HSE06 run on Pb4GeTe5 (space group Immm), constrained to the Pb4SnTe5 lattice finished: theoretical smallest direct gap = 1.025 eV